Simulation summary

[PBE] Al4AsP3 [P-43m]: Vickers hardness (empirical estimate) = 6.832 GPa, longitudinal speed of sound in a polycrystal = 7.226 km/s, transverse speed of sound in a polycrystal = 4.121 km/s, elastic Debye temperature = 490.5 K